First-principles data

1. a Ge dangling bond (backed by two O and one Ge) with B in place of the Ge near the interface of GeO2 on Ge(001) (model 2), 1.2 Å into the amorphous GeO2 from interface 1: HSE06 (remark: one site in one model; one charge is only metastable; a nearby site is lower; a lower state of another sort isn't counted; this method missed its lab check) thermodynamic charge-state transition energy (+2/+1) from the top of the germanium valence band -0.34 eV, thermodynamic charge-state transition energy (+2/0) from the top of the germanium valence band -0.77 eV, thermodynamic charge-state transition energy (+1/0) from the top of the germanium valence band -1.19 eV